DFT results

According to PET-MAD-S 1.6 (machine-learned potential), a neutral V(Sr) center in SrMg4Zn (Pmma) (48-atom supercell, elemental reference states) has an E_f of 2.1 eV.
At the BEEF-vdW level, a neutral V(Se) center in Co3Se4O10Cl2 (C2/m) (38-atom simulation cell) shows a M_tot per cell of 18 μ_B and a largest local spin magnetic moment μ_spin of 2.732 μ_B.
According to HSE06, YAlGe (I4/mmm) has a DOS near EF (about ±0.4 eV) of 0.354 states/eV per atom.
At the HSE06 level, SrInGaO4 (Imma) shows a Debye temperature derived from elastic moduli of 343.8 K.